Calculated properties

| formula | symmetry | functional | mean nearest-neighbour (NN) distance of arsenic for a coordination number of 2 [Å] |
|---|---|---|---|
| MgAsP | No. 33 | r²SCAN | 2.313 |